DFT results

rhombohedral ZrPtNi₃Pd (R3m); DFT-PBEsol; transverse elastic wave velocity in the polycrystal: 2.864 km/s; Debye temperature derived from elastic moduli: 401.7 K
hexagonal TaNbV₂N₄ (P6̄m2), substitutional C on the N site (C_{N}) (next to 3 Ta and 3 V), 1 in 16; DFT-HSE06; substitution energy: 1.4 eV
CaBiBS4 (C2/m), sheet, 2 layers; DFT (LDA); VBM depth below vacuum: 6.2 eV
tetragonal Ag₂InBSe₄ (I4̄), substitutional Bi on the Se site (Bi_{Se}), 1 in 16; DFT-r2SCAN; length of lattice vector a: 5.949 Å; lattice constant c: 10.81 Å; ⟨dNN⟩ at the dopant site: 2.373 Å; relative change in volume per atom: 1.783 %
La4Ir3Cu (Pmm2), neutral Ir vacancy (site 1 of 3), 32-atom cell, from the pure elements; r2SCAN+D3(BJ)-ATM (remark: doubtful: it includes the strain energy of another functional's geometry); E_f: 1.1 eV
orthorhombic TiRhPdCu (Pmmm), substitutional Ta on the Ti site (Ta_{Ti}), 1 in 8; DFT-r2SCAN; substitution energy: 1.1 eV
(001) orthorhombic CaZnSn surface (Pnma), 7.9 Å film; DFT-r2SCAN; work function Φ: 2.5 eV
tetragonal InGaAl₂N₄ (I4̄2m), neutral Ga vacancy (V_{Ga}), 32-atom cell; r2SCAN+rVV10; M_tot per cell: 3 μ_B; largest atomic spin magnetic moment: 0.489 μ_B
trigonal SrPt₂B (P3₂12), substitutional Ga on the B site (Ga_{B}), 1 in 9; PET-OMat-S (machine-learned potential); substitution energy: -0.3 eV
tetragonal YPt₅As (P4/mmm); DFT-HSE06; density of electronic states g(E) within roughly 0.4 eV on either side of the Fermi level: 0.186 states/eV per atom
LaTiGe (P4/nmm), (100) surface, 4.1 Å film; PBEsol+SOC; magnetic moment: 0.4 μB per atom
monoclinic TaW₃Si₈ (C2/m); DFT-PBEsol; ΔEf: -0.5 eV/atom